Simulation summary

When C14H18Cl2N2O2Ti (Cc) is calculated with r2SCAN+rVV10, the mean Bader basin volume (N) is 12.6 Å³, the mean Bader basin volume (H) is 6.5 Å³, the mean Bader basin volume (Ti) is 7.7 Å³, the mean Bader basin volume (C) is 10.4 Å³, the mean Bader basin volume (O) is 14.3 Å³ and the mean Bader basin volume (Cl) is 32.1 Å³.

When Al3 Hf2 Ir2 Ni1 Zr1 (Amm2) is calculated with DFT (r2SCAN), the mean Bader basin volume (Hf) is 13.4 Å³, the mean Bader basin volume (Zr) is 13.4 Å³, the mean Bader basin volume (Ni) is 25.0 Å³, the mean Bader basin volume (Ir) is 28.6 Å³ and the mean Bader basin volume (Al) is 9.0 Å³.

When In1 La4 Zn2 (R-3m) is calculated with DFT (r2SCAN), the mean Bader basin volume (La) is 29.2 Å³, the mean Bader basin volume (Zn) is 29.7 Å³ and the mean Bader basin volume (In) is 32.4 Å³.

We ran r2SCAN+rVV10 on As2 Ga1 K2 (P21/c) and found that its mean Bader basin volume (K) is 23.3 Å³, its mean Bader basin volume (Ga) is 22.2 Å³ and its mean Bader basin volume (As) is 42.0 Å³.